DFT results

Within PBEsol, Cu2O (space group Pn-3m) (-1.2% biaxial strain in the (001) plane) (remark: doubtful) is found to have a strain along the (001) plane normal of 2.200 %.

ordered SrZr₀.₅Ti₀.₅O₃ (space group I4/m, no. 87) (+0.75% (001) biaxial strain) was studied in PBE, where its strain along the (001) plane normal equals -0.455 %.

Within PBE, NaCrN2 (space group I-42d) (-0.8% biaxial strain in the (001) plane) is found to have a strain along the (001) plane normal of 0.952 %.

Within r2SCAN, IrLaSi₃ (space group I4mm, no. 107) (-3% (001) biaxial strain) is found to have a strain along the (001) plane normal of 2.154 %.

Within PBEsol, NiPtMnFe₃ (space group P4mm, no. 99) (-1.5% (001) biaxial strain) (remark: doubtful) is found to have a strain along the (001) plane normal of 1.390 %.

Within r2SCAN, Zn₆K₂O₇ (space group P4₂/mnm, no. 136) (-2.4% (001) biaxial strain) is found to have a strain along the (001) plane normal of 2.574 %.

NiCoSi₄ (space group P4/mmm, no. 123) (-3% (001) biaxial strain) was studied in PBEsol, where its strain along the (001) plane normal equals 3.924 %.

TiSnPb₂O₆ (space group P4mm, no. 99) (-4.5% (001) biaxial strain) was studied in PBE, where its strain along the (001) plane normal equals 17.13 %.

Ta2NbMo2C5 (space group I4/mmm) (-1% biaxial strain in the (001) plane) was studied in PBE, where its strain along the (001) plane normal equals 0.397 %.

Ti₂ZrPb₃O₉ (space group P4mm, no. 99) (-3% (001) biaxial strain) was studied in PBEsol, where its strain along the (001) plane normal equals 8.525 %.

Cs2ClBr (space group P4/mmm) (+3.6% biaxial strain in the (001) plane) was studied in PBEsol, where its strain along the (001) plane normal equals -1.484 %.

Within PBEsol, FeMnMo₄B₄ (space group P4/m, no. 83) (+1% (001) biaxial strain) is found to have a strain along the (001) plane normal of -0.818 %.